First-principles data

We ran PBEsol on an isolated sheet of ordered Sn0.375Ge0.625S0.5Se0.5 (remark: doubtful) and found that its ionization potential is 4.59 eV.
We ran PBEsol on a sheet of Sb2Se2Te (+1.6% biaxial strain in its plane) (remark: doubtful) and found that its ionization potential is 5.51 eV.
When a sheet of In4Se3S (+0.8% biaxial strain in its plane) is calculated with PBEsol (remark: doubtful), the ionization potential is 5.91 eV.
We ran r2SCAN on a sheet of WSeTe (+1% uniaxial strain along a shortest lattice vector, other dimensions held) and found that its ionization potential is 5.01 eV.
When an isolated sheet of Cd1 I2 is calculated with r²SCAN+rVV10, the ionization potential is 6.64 eV.
We ran r²SCAN+rVV10 on an isolated sheet of Hf2 S2 Se4 Zr1 (remark: doubtful) and found that its ionization potential is 6.13 eV.
When an isolated sheet of ordered InSe0.5S0.5 is calculated with LAK (remark: doubtful), the ionization potential is 6.60 eV.
We ran PBE on an isolated sheet of Mo1 Se2 and found that its ionization potential is 5.32 eV.
When an isolated sheet of I1 Tl1 (+3% equibiaxial in-plane strain) is calculated with PBE0@PBE, the ionization potential is 6.30 eV.
We ran LDA on an isolated sheet of Bi1 Ge1 Sc1 Te4 (remark: doubtful) and found that its ionization potential is 5.82 eV.
When an isolated sheet of Sn1 Te1 is calculated with HSE06@PBE, the ionization potential is 3.87 eV.
We ran r2SCAN on an isolated sheet of Sb2 Se2 Sn1 Te2 (remark: doubtful) and found that its ionization potential is 4.70 eV.
When an isolated sheet of Mo1 S4 Se2 W2 is calculated with HSE06@PBE (remark: doubtful), the ionization potential is 6.00 eV.
We ran r2SCAN on an isolated sheet of ordered GeS1.5Se0.5 (cell parameters taken from Sn2S3Se) (remark: doubtful) and found that its ionization potential is 6.98 eV.
We ran PBEsol on a sheet of SnS2 and found that its ionization potential is 6.75 eV.
We ran LDA on an isolated sheet of ordered W0.5Mo0.5S2 (+1.5% in-plane uniaxial strain perpendicular to the shortest lattice vector, other dimensions fixed) and found that its ionization potential is 5.99 eV.